Calculated properties

[PBE0-D3(BJ)//ωB97X-D3(BJ)] gas-phase dissociative ionization e⁻ + Zr(NEtMe)2 → Zr(NEtMe)⁺ (rearranged) + NEtMe + 2 e⁻ (remark: not checked against measurements; a ground state's spin is unsure): minimum energy thermochemically required for the reaction at 0 K = 9.27 eV